DFT results

[r2SCAN+rVV10] C1 Cu2 Se3 (Imma, orthorhombic): volume = 19 Å³/atom
[DFT-HSE06] Cd3 Ir1 O6 (R3, rhombohedral): calculated least direct gap = 1.78 eV
[DFT-PBEsol] Pd2NiIn (Fm-3m): volume = 15 Å³/atom
[r2SCAN+DMFT at 600 K with a fixed double counting] Bi12 Nb1 Rh3 (R-3, rhombohedral), double counting: fixed, bands: r2scan, kelvin: 600: magnetic ions' share of the states at the poorer edge of the gap by DMFT, taken as 0 if there is no gap or a wide band sets it = 0.00 %